DFT results

Crystal  System  Method  Remark  tr(ε∞)/3
tetragonal (P42/nmc) Hf0.5Zr0.5O2 with La on 12.5% of the cation sites and compensating vacancies on 3.12% of the O sites  clamped to the polar phase's (001) plane at +2% biaxial strain, in its own lowest orientation, one quasi-random Hf14Zr14La4O62 cell  DFT-LDA  not checked against measurements; the tetragonal cell is distorted, and is tetragonal only on average  5.23
tetragonal P42/nmc ZrO2 with Si substituting 6.25% of the cations  in-plane lattice fixed to the polar phase's (111) plane at 0% biaxial strain, most stable orientation of this phase, one Zr30Si2O64 special quasirandom structure  GGA-PBEsol  not checked against measurements  5.42
m-ZrO2 (space group P21/c) with substitutional Y at 6.25% and Gd at 6.25% of cation sites plus charge-compensating vacancies at 3.12% of O sites  zero pressure, one Zr28Y2Gd2O62 SQS  r2SCAN meta-GGA  not checked against measurements  4.69
Sc/Ta co-substituted Pca2₁ Hf0.5Zr0.5O2 (Sc on 12.5% of cation sites, Ta on 12.5% of cation sites)  zero pressure, one Hf12Zr12Sc4Ta4O64 SQS  GGA-PBEsol  not checked against measurements  5.43
vacancy-compensated Nd-doped HfO2 (monoclinic, P21/c) with 18.8% Nd on cation sites and 4.69% vacancies on O sites  zero pressure, one Hf26Nd6O61 SQS  r2SCAN+rVV10  not checked against measurements  4.47
dysprosium-doped tetragonal HfO2 (space group P42/nmc) with Dy on 6.25% of its cation sites and compensating vacancies on 1.56% of its O sites  zero pressure, one Hf30Dy2O63 SQS  DFT-LDA  not checked against measurements  5.17
polar orthorhombic (Pca21) Hf0.5Zr0.5O2 with Al on 3.12% of the cation sites, Sc on 3.12% of the cation sites and compensating vacancies on 1.56% of the O sites  stress-free, one quasi-random Hf15Zr15AlScO63 cell  HSE06 hybrid DFT  not checked against measurements  4.46
tetragonal polymorph of HfO2 (P42/nmc) with 9.38% of its cation sites taken by Y and 9.38% by P  zero pressure, one Hf26Y3P3O64 SQS  HSE06 hybrid DFT  not checked against measurements; the tetragonal cell is distorted, and is tetragonal only on average; the cell is held, and may deform if free  4.18